According to DFT (r2SCAN), Hf4TaN4 (hafnium tantalum nitride) (I4/m) has a density of 14.04 g/cm^3, an energy relative to competing phases of 74 meV atom⁻¹, a cohesion energy of 7.47 eV per atom and a D(EF) of 0.27 per eV per atom. At the DFT (r2SCAN) level, CaPbZr2O6 (calcium lead zirconium oxide) (Pmc2_1) shows a net spin moment of 0.00 μB per atom. According to r2SCAN+rVV10, Ga3Se (gallium selenide) (R-3m) has an atomic volume of 19.6 Å^3/atom. At the DFT (r2SCAN) level, the (011) surface of DyTaN2 (Pnma) shows a surface energy of 1.96 J m⁻². According to HSE06+D3, PbZrS3 (lead zirconium sulfide) (Pnma) has a calculated band-gap energy of 1.67 eV. According to DFT (r2SCAN), the Tm-Co-Au compound Tm5Co2Au (I4/mcm) (remark: 4f moments left out) has a largest site-resolved magnetic moment of 0.83 μ_B, a magnetization of 0.00 T, a magnitude of the spin polarisation of the Fermi-level density of states of 0.00 % and an energy advantage of parallel spin alignment over the best alternative arrangement of -11 meV per magnetic atom. At the HSEsol level, ZnAl2GeN4 (I-42m) shows a ΔEf of -0.97 eV per atom. According to hybrid DFT (HSE06), low-temperature monoclinic bismuth phosphate (temperature: 300) has a highest principal lattice thermal conductivity at room temperature from the Peierls–Boltzmann equation with the HSE06 hybrid functional of 1.52 W/m·K, a directionally averaged lattice thermal conductivity κL of the isotopically pure crystal at room temperature from the HSE06 phonon BTE of 1.22 W/m·K, a fraction of the scattering of heat-carrying phonons arising from four-phonon (4ph) processes in an HSE06 Boltzmann transport calculation at room temperature of 15.7 %, a phonon mean free path at 50% cumulative lattice thermal conductivity at room temperature (BTE, HSE06) of 1.4 nm, a phonon thermal conductivity along a at room temperature from the BTE with HSE06 force constants of 1.48 W/m·K and a lattice thermal conductivity κb at room temperature from HSE06 BTE calculations of 1.13 W/m·K. At the the Boltzmann equation for a metal (on r2SCAN's electron-phonon coupling, with PBEsol's spin-orbit correction) level, Sc2BiS (scandium bismuth sulfide) (R-3m) shows a 300 K mean free path of conduction electrons of 3.4 nm, a phonon-limited electrical resistivity at room temperature of 59.10 uOhm cm, a r2SCAN square-wire resistivity ρ (w = 8 nm, T = 300 K, any SOC correction included) of 62.2 uOhm cm, a Drude momentum relaxation time of electrons at room temperature in r2SCAN, with any spin-orbit coupling correction included of 7.3 fs, a resistivity anisotropy ρ_max/ρ_min (r2SCAN, with any spin-orbit correction) of 2.82 and a ρph(300 K) along the best-conducting direction (r2SCAN, SOC-corrected where applicable) of 46.40 uOhm cm. At the r2SCAN+U level, MgMnO3 (R-3) shows a lowest optic-mode frequency ω_opt,min of 261 cm-1. According to DFT (r2SCAN), a (111)-oriented surface of CsGaO2 (cesium gallium oxide) (Fd-3m) has an ionization potential (IP) of 3.37 eV. At the r2SCANh level, PZT 50/50 (P4mm) shows a net spin moment of 0.00 μB per atom.